DFT results

crystal, space group, system, functional, result, observed
MgRuGa, "I4mm, tetragonal", -, optB88-vdW, "near-Fermi-level density of states (DOS, window half-width ≈ 0.2 eV) 0.468 states/eV per atom; ⟨vF⟩ 4.248 10⁵ m/s", -
LaCu4In, "Cmmm, orthorhombic", -, r²SCAN+SOC, "near-Fermi-level density of states (DOS, window half-width ≈ 0.2 eV) 0.507 states/eV per atom", -
TiRhIrIn, "F-43m, cubic", -, DFT (r2SCAN), "near-Fermi-level density of states (DOS, window half-width ≈ 0.2 eV) 0.890 states/eV per atom; ⟨vF⟩ 2.764 10⁵ m/s", -
Nb2WSi6, "C222, orthorhombic", keeping the V2WSi6 lattice, rev-vdW-DF2, "near-Fermi-level density of states (DOS, window half-width ≈ 0.2 eV) 0.299 states/eV per atom", -
ordered V3Al0.5Ga0.5, "Pm-3, cubic", keeping the V6AlSn lattice, AM05, "near-Fermi-level density of states (DOS, window half-width ≈ 0.2 eV) 1.860 states/eV per atom; spin polarization near the Fermi level -4.67 %; largest local spin magnetic moment μ_spin 0.236 μB", -
BaAg2Sn2, "I4/mmm, tetragonal", (100) in-plane biaxial strain of +1.5%, PBEsol+SOC, "near-Fermi-level density of states (DOS, window half-width ≈ 0.2 eV) 0.370 states/eV per atom", -
3R-tantalum disulphide, -, "ε_[0001] = -2%, uniaxial", DFT (LDA), "near-Fermi-level density of states (DOS, window half-width ≈ 0.2 eV) 0.761 states/eV per atom; ⟨vF⟩ 2.873 10⁵ m/s; energy relative to the unstrained structure 1.459 meV/atom; stress along the uniaxial loading direction (positive for tension) -1.256 GPa", -
TaCu, "P-6m2, hexagonal", -, r²SCAN+D3(BJ)-ATM, "near-Fermi-level density of states (DOS, window half-width ≈ 0.2 eV) 0.578 states/eV per atom; ⟨vF⟩ 5.101 10⁵ m/s; direction-averaged Drude plasma frequency 5.480 eV; ħω_p,ab 5.581 eV; intraband plasma energy for polarisation parallel to the c axis 5.270 eV; ρ0λ averaged over transport directions 9.837 10⁻¹⁶ Ω m²", -
Fe2PtPd, Cmmm, -, MS0, "near-Fermi-level density of states (DOS, window half-width ≈ 0.2 eV) 0.607 states/eV per atom; ⟨vF⟩ 4.625 10⁵ m/s; spin polarization near the Fermi level -44.50 %; largest local spin magnetic moment μ_spin 3.161 μB", -
Ti3NbCN3, "Pmm2, orthorhombic", -, DFT (r2SCAN), "near-Fermi-level density of states (DOS, window half-width ≈ 0.2 eV) 0.382 states/eV per atom", -
Zn3Al, "I4/mmm, tetragonal", -, DFT-PBEsol, "near-Fermi-level density of states (DOS, window half-width ≈ 0.2 eV) 0.306 states/eV per atom; ⟨vF⟩ 14.11 10⁵ m/s; Hill-averaged shear modulus GH 15.69 GPa; VRH-averaged elastic modulus E 44.38 GPa; elastic stiffness coefficient c11 153.8 GPa; elastic stiffness coefficient c12 55.89 GPa", -
TiPdNiGa, "F-43m, cubic", keeping the TiPdNiAl lattice, DFT (r2SCAN), "near-Fermi-level density of states (DOS, window half-width ≈ 0.2 eV) 0.791 states/eV per atom; ⟨vF⟩ 3.019 10⁵ m/s; largest local spin magnetic moment μ_spin 0.000 μB; direction-averaged Drude plasma frequency 3.934 eV; ρ0λ averaged over transport directions 10.45 10⁻¹⁶ Ω m²", -
TiNiCuZn, F-43m, -, hybrid DFT (HSE06), "near-Fermi-level density of states (DOS, window half-width ≈ 0.2 eV) 0.633 states/eV per atom; ⟨vF⟩ 3.763 10⁵ m/s", -
MgNi2Al, "P4/mmm, tetragonal", -, DFT (r2SCAN), "near-Fermi-level density of states (DOS, window half-width ≈ 0.2 eV) 0.536 states/eV per atom; ⟨vF⟩ 4.835 10⁵ m/s", -
MoPd6Zn, "P4/mmm, tetragonal", -, r²SCAN-L, "near-Fermi-level density of states (DOS, window half-width ≈ 0.2 eV) 0.541 states/eV per atom", -
Al2ScSn, "P4/mmm, tetragonal", keeping the Mg2ScSn lattice, rSCAN, "near-Fermi-level density of states (DOS, window half-width ≈ 0.2 eV) 0.503 states/eV per atom", -
Co2AlGe2, "P-3m1, trigonal", "(0001) in-plane biaxial strain of +2%, no out-of-plane cell relaxation", DFT (LDA), "near-Fermi-level density of states (DOS, window half-width ≈ 0.2 eV) 0.363 states/eV per atom; energy relative to the unstrained structure 10.87 meV/atom; mean biaxial stress (tension positive) 6.291 GPa", -
TaMo5, P-3m1, -, OFR2, "near-Fermi-level density of states (DOS, window half-width ≈ 0.2 eV) 0.528 states/eV per atom", -
Ta2Se, "P4/nmm, tetragonal", -, DFT (LDA), "near-Fermi-level density of states (DOS, window half-width ≈ 0.2 eV) 0.619 states/eV per atom", -
CdPdAu6, I4/mmm, at 6 GPa, DFT (r2SCAN), "near-Fermi-level density of states (DOS, window half-width ≈ 0.2 eV) 0.280 states/eV per atom", -
PdCu2Al3, P4/mmm, -, DFT (r2SCAN), "near-Fermi-level density of states (DOS, window half-width ≈ 0.2 eV) 0.208 states/eV per atom; direction-averaged Drude plasma frequency 6.330 eV; ħω_p,ab 6.719 eV; intraband plasma energy for polarisation parallel to the c axis 5.470 eV; ρ0λ averaged over transport directions 12.21 10⁻¹⁶ Ω m²; basal-plane resistivity scaling figure of merit (ρ0λ) 10.90 10⁻¹⁶ Ω m²", -
MoRu3, "P63/mmc, hexagonal", keeping the MoCo3 lattice, DFT (r2SCAN), "near-Fermi-level density of states (DOS, window half-width ≈ 0.2 eV) 0.728 states/eV per atom", -
V4As2CN, "P-3m1, trigonal", keeping the V4Au2CN lattice, hybrid DFT (HSE06), "near-Fermi-level density of states (DOS, window half-width ≈ 0.2 eV) 0.803 states/eV per atom", -
Zr3FeZn2, "P4/mmm, tetragonal", -, hybrid DFT (HSE06), "near-Fermi-level density of states (DOS, window half-width ≈ 0.2 eV) 0.474 states/eV per atom; spin polarization near the Fermi level 11.27 %; largest local spin magnetic moment μ_spin 2.575 μB", -
SrLiZn, "P4/nmm, tetragonal", keeping the SrMgZn lattice, r²SCAN+D4, "near-Fermi-level density of states (DOS, window half-width ≈ 0.2 eV) 0.765 states/eV per atom", -
ordered Zr0.5Ti0.5NbN, "Pm, monoclinic", -, HISS, "near-Fermi-level density of states (DOS, window half-width ≈ 0.2 eV) 0.242 states/eV per atom", -
cubic strontium ferrate(IV), -, "uniaxially strained by +4.5% along [001], zero transverse strain", HISS, "near-Fermi-level density of states (DOS, window half-width ≈ 0.2 eV) 0.079 states/eV per atom; spin polarization near the Fermi level 100 %; largest local spin magnetic moment μ_spin 3.792 μB; energy relative to the unstrained structure 18.38 meV/atom; stress along the uniaxial loading direction (positive for tension) 10.84 GPa", "unstrained SrFeO3 (perovskite, Pm-3m): ordered moment 2.7 μB (for Fe, 77 K, helical spin structure)"
Pt2Pd3, "I4/mmm, tetragonal", (110) in-plane biaxial strain of +1%, DFT (r2SCAN), "near-Fermi-level density of states (DOS, window half-width ≈ 0.2 eV) 1.844 states/eV per atom; energy relative to the unstrained structure 1.434 meV/atom; mean biaxial stress (tension positive) 1.437 GPa", -
Ir4Ga3Ge, "P4/mmm, tetragonal", -, hybrid DFT (HSE06), "near-Fermi-level density of states (DOS, window half-width ≈ 0.2 eV) 0.394 states/eV per atom", -
ScRh3B2, "P6/mmm, hexagonal", shear strain of +3% between the [0001] and [1-100] directions, MS-PBEl, "near-Fermi-level density of states (DOS, window half-width ≈ 0.2 eV) 0.404 states/eV per atom; energy relative to the unstrained structure 4.214 meV/atom; shear stress τ 3.579 GPa", -
Cu2AuSn2, "P3m1, trigonal", -, hybrid DFT (HSE06), "near-Fermi-level density of states (DOS, window half-width ≈ 0.2 eV) 0.309 states/eV per atom", -
TiNiCuAl, "F-43m, cubic", P = 4 GPa, rMS-RPBEl, "near-Fermi-level density of states (DOS, window half-width ≈ 0.2 eV) 0.496 states/eV per atom; ⟨vF⟩ 3.391 10⁵ m/s", -